DFT results

Hf$_2$N$_2$BrI [No. 25]
functional: r²SCAN+D3(BJ)
remark: without LO-TO splitting
highest zone-center phonon: 688 cm⁻¹

Cd8SeTe7 [Pmm2]
functional: DFT (PBEsol)
remark: without LO-TO splitting
highest zone-center phonon: 170 cm⁻¹